1. AuPdRhPu (space group Pmmm): r2SCAN sizes of spin moments (with spin-orbit coupling, Pu) 4.20 μB, sizes of spin moments (with spin-orbit coupling, Rh) 0.14 μB
2. MnRbI3 (space group P-1): r2SCAN+U+rVV10 sizes of spin moments (with spin-orbit coupling, Mn) 4.46 μB
3. PtMnCaGe2 (space group I-4m2): r2SCAN sizes of spin moments (with spin-orbit coupling, Mn) 3.68 μB
4. Ir3BiBa2O12 (space group C2/m): r2SCAN sizes of spin moments (with spin-orbit coupling, Ir) 0.54 μB
5. NbCoTlSe3 (space group P21/m): r2SCAN sizes of spin moments (with spin-orbit coupling, Co) 1.66 μB, sizes of spin moments (with spin-orbit coupling, Nb) 0.46 μB
6. Al4Pt2Ti (space group R-3m): r2SCAN sizes of spin moments (with spin-orbit coupling, Ti) 0.84 μB
7. LiMnNp2O8 (space group Cmmm): r2SCAN sizes of spin moments (with spin-orbit coupling, Mn) 3.17 μB, sizes of spin moments (with spin-orbit coupling, Np) 0.92 μB
8. CeTlCs2F6 (space group Fm-3m): r2SCAN+U sizes of spin moments (with spin-orbit coupling, Ce) 0.92 μB, net spin moment (with spin-orbit coupling) 0.99 μB per formula unit
9. WCr2Ba3O9 (space group P63/mmc): r2SCAN+U sizes of spin moments (with spin-orbit coupling, Cr) 2.33 μB
10. YbTl3Se3 (space group P21/m): r2SCAN+rVV10 sizes of spin moments (with spin-orbit coupling, Yb) 0.57 μB
11. NiRuPt14 (space group Amm2): r2SCAN sizes of spin moments (with spin-orbit coupling, Ni) 1.12 μB, sizes of spin moments (with spin-orbit coupling, Ru) 1.65 μB
12. Y3HfCo8 (space group R3m): r2SCAN sizes of spin moments (with spin-orbit coupling, Y) 0.29 μB, sizes of spin moments (with spin-orbit coupling, Hf) 0.39 μB, net spin moment (with spin-orbit coupling) 7.98 μB per formula unit